Calculated properties

Within r2SCAN+rVV10, Ruddlesden-Popper-type Sr$_5$Ti$_4$O$_{13}$ with 2 La and 2 Sc substituting for Sr and Ti, respectively, per 2 formula units (most stable configuration found, cell and ions fully relaxed, P$\bar{1}$ symmetry) (remark: not checked against measurements) is found to have an effective coordination number of La of 8.5, a largest displacement of La from its ideal site of 0.03 Å, a mean bond length of Ti of 1.955 Å, a shortest bond of Ti of 1.922 Å, an effective coordination number of Ti of 5.9 and a largest displacement of Ti from its ideal site of 0.12 Å.
La/N co-doped SrZrO$_3$ perovskite (1 La replacing Sr and 1 N replacing O per 8 f.u.) (configuration: lowest-energy found, stress: none, space group: Pm) was studied in r2SCAN+rVV10 (remark: not checked against measurements), where its effective coordination number of La equals 7.1, its largest displacement of La from its ideal site equals 0.22 Å, its mean bond length of Zr equals 2.103 Å, its shortest bond of Zr equals 2.079 Å, its effective coordination number of Zr equals 6 and its largest displacement of Zr from its ideal site equals 0.05 Å.
Within r2SCAN+rVV10, monoclinic P21/c Hf$_{0.5}$Zr$_{0.5}$O$_2$ co-doped with La (9.38%) and V (9.38%) on the cation sublattice (zero stress, one Hf$_{13}$Zr$_{13}$La$_3$V$_3$O$_{64}$ special quasirandom structure (SQS)) is found to have an effective coordination number of La of 6.4, a mean bond length of La of 2.353 Å, an effective coordination number of Hf of 6.3, a mean bond length of Hf of 2.115 Å, an effective coordination number of Zr of 6.5 and a mean bond length of Zr of 2.138 Å.
Within r2SCAN+rVV10, perovskite-type SrHfO$_3$ in which 1 Sr are replaced by La and 1 Sr by K, per 8 formula units (configuration: lowest-energy found, stress: none, space group: Pm) (remark: not checked against measurements) is found to have an effective coordination number of La of 8, a largest displacement of La from its ideal site of 0.20 Å, a mean bond length of K of 2.860 Å, a shortest bond of K of 2.648 Å, an effective coordination number of K of 9.5 and a largest displacement of K from its ideal site of 0.07 Å.